First-principles data

With HSE06, we obtain for tetragonal TiIrRhAl in I-4m2 (remark: without LO-TO splitting) an ω_max(Γ) of 342 cm^-1. With PBEsol, we obtain for orthorhombic In3Ga2AlP6 in Pmm2 a K_0 of 75 GPa. Calculations on trigonal KAsS2 in P-3m1 with r2SCAN yield a ΔE_f of -0.60 eV atom⁻¹. Calculations on cubic KBaSb in F-43m with PBEsol+D3(BJ) yield a K_0 of 23 GPa. With HSE06, we obtain for rhombohedral Na3Ag3Sb2 in R-3m (-1% [0001] uniaxial strain) (remark: without LO-TO splitting) an ω_max(Γ) of 216 cm^-1. With PET-MAD-S 1.6 (machine-learned potential), we obtain for rhombohedral NbGaBr6 in R-3 a lowest zone-center optical phonon frequency (negative if imaginary) of -38.61 cm^-1. Calculations on Na2ZrCl6 in R-3 with r2SCAN (remark: doubtful) yield an effective mass of electrons of 3.43 m₀. With DD-RSH-CAM, we obtain for orthorhombic Sc2Se2Te in Immm (remark: doubtful: the k-points may have missed a band edge, or a crossing of bands) a calculated energy band gap of 1.70 eV.